Relaxed structures from a DFT study of the reaction GeH4(g) → GeH3* + H* (dissociative adsorption) at the two atoms of one dimer (bare Ge and bare Ge) on clean Ge(001)-2×1

They can include metastable forms and reference structures, such as a clean host or a free molecule. Learned potentials proposed many of the starting structures, and made any amorphous part.

A slab (Ge113H36), relaxed in r2SCAN+rVV10 with the first 64 atoms held:
149
Lattice="16.001 0 0 0 16.001 0 0 0 25" pbc="T T F"
H 2 0.829 6
H 6 0.829 6
H 10.001 0.829 6
H 14.001 0.829 6
H 2 3.171 6
H 6 3.171 6
H 10.001 3.171 6
H 14.001 3.171 6
H 2 4.829 6
H 6 4.829 6
H 10.001 4.829 6
H 14.001 4.829 6
H 2 7.171 6
H 6 7.171 6
H 10.001 7.171 6
H 14.001 7.171 6
H 2 8.83 6
H 6 8.83 6
H 10.001 8.83 6
H 14.001 8.83 6
H 2 11.172 6
H 6 11.172 6
H 10.001 11.172 6
H 14.001 11.172 6
H 2 12.83 6
H 6 12.83 6
H 10.001 12.83 6
H 14.001 12.83 6
H 2 15.172 6
H 6 15.172 6
H 10.001 15.172 6
H 14.001 15.172 6
Ge 2 2 7
Ge 6 2 7
Ge 10.001 2 7
Ge 14.001 2 7
Ge 2 6 7
Ge 6 6 7
Ge 10.001 6 7
Ge 14.001 6 7
Ge 2 10.001 7
Ge 6 10.001 7
Ge 10.001 10.001 7
Ge 14.001 10.001 7
Ge 2 14.001 7
Ge 6 14.001 7
Ge 10.001 14.001 7
Ge 14.001 14.001 7
Ge 0 2 8.414
Ge 4 2 8.414
Ge 8.001 2 8.414
Ge 12.001 2 8.414
Ge 0 6 8.414
Ge 4 6 8.414
Ge 8.001 6 8.414
Ge 12.001 6 8.414
Ge 0 10.001 8.414
Ge 4 10.001 8.414
Ge 8.001 10.001 8.414
Ge 12.001 10.001 8.414
Ge 0 14.001 8.414
Ge 4 14.001 8.414
Ge 8.001 14.001 8.414
Ge 12.001 14.001 8.414
Ge 4.042 0 9.817
Ge 7.955 0 9.817
Ge 12.034 -0.001 9.834
Ge 15.968 0 9.833
Ge 4.035 3.998 9.83
Ge 7.966 4 9.833
Ge 12.046 4 9.816
Ge 15.962 4.001 9.818
Ge 4.04 8.001 9.815
Ge 7.953 8 9.815
Ge 12.032 8 9.832
Ge 15.968 8.001 9.831
Ge 4.035 12.003 9.83
Ge 7.966 12.002 9.833
Ge 12.046 12.001 9.816
Ge 15.962 12 9.818
Ge 2.017 0 11.148
Ge 9.981 0 11.144
Ge 1.989 3.998 11.145
Ge 10.019 4 11.142
Ge 2.017 8.001 11.143
Ge 9.978 8 11.141
Ge 1.99 12.002 11.144
Ge 10.019 12.002 11.142
Ge 5.998 0 11.32
Ge 14.002 0 11.342
Ge 5.998 4 11.341
Ge 14.003 4.001 11.319
Ge 5.996 8.001 11.317
Ge 14 8.001 11.337
Ge 5.998 12.001 11.341
Ge 14.003 12 11.319
Ge 1.998 2 12.539
Ge 10 2.001 12.532
Ge 1.994 5.996 12.525
Ge 9.994 6 12.531
Ge 1.995 10.005 12.526
Ge 9.993 10.001 12.529
Ge 1.998 14.001 12.536
Ge 10 14 12.534
Ge 5.996 1.994 12.792
Ge 14.001 2.008 12.792
Ge 5.986 6.007 12.79
Ge 14.001 5.997 12.789
Ge 5.987 9.994 12.79
Ge 14 10.005 12.789
Ge 5.994 14.007 12.793
Ge 14.002 13.994 12.792
Ge 3.91 1.868 14.134
Ge 8.086 1.867 14.125
Ge 0.084 2.134 14.133
Ge 11.913 2.134 14.126
Ge 0.1 5.868 14.101
Ge 11.911 5.87 14.12
Ge 3.898 6.142 14.129
Ge 8.077 6.131 14.124
Ge 3.9 9.859 14.129
Ge 8.079 9.869 14.124
Ge 0.099 10.133 14.1
Ge 11.909 10.133 14.119
Ge 0.086 13.866 14.132
Ge 11.915 13.868 14.127
Ge 3.908 14.133 14.133
Ge 8.084 14.132 14.126
Ge 0.978 0 14.92
Ge 11.02 0 14.911
Ge 3.011 4.005 14.908
Ge 8.977 4.001 14.912
Ge 11.009 8.001 14.902
Ge 3.01 11.996 14.909
Ge 8.977 11.999 14.912
Ge 0.945 8.001 14.993
Ge 3.37 0.001 15.747
Ge 8.629 -0.001 15.739
Ge 0.624 4.013 15.733
Ge 11.37 4.005 15.738
Ge 8.622 8 15.737
Ge 0.622 11.986 15.733
Ge 11.37 11.998 15.738
Ge 3.392 8.001 15.776
H 13.776 8.021 16.305
H 0.208 8.009 16.843
Ge 14.761 7.986 17.463
H 14.668 6.696 18.255
H 14.665 9.225 18.333
